Computed values

Compound & Symmetry & System & Functional & Electron affinity (EA) [eV] \\
\hline
SnGeSe₂ & P2₁/m, No. 11 & two-dimensional (2D) nanosheet, 2 layers & HISS & 3.4 \\